* V9InSn2 (space group P42/mmc): r2SCAN E_f -0.09 eV atom⁻¹